* monoclinic Na3BiO4 [P2/c, No. 13]: r2SCAN O2 release energy 2.55 eV per molecule, first-step weight loss due to O2 release 4.7 %
* nine-layer rhombohedral barium ruthenium trioxide: r2SCAN O2 release energy 4.07 eV per molecule, first-step weight loss due to O2 release 2.8 %